Within r2SCAN0, CoRhAs2P2 in Pc (remark: doubtful: it includes the strain energy of another functional's geometry) is found to have a mixing energy relative to RhAsP and CoAsP in the P21/c structure of 22.43 meV/atom.